Simulation summary

Cu2InAlO4 [C2/m], +1.6% uniaxial strain along [010] by PBEsol => calculated band gap 1.00 eV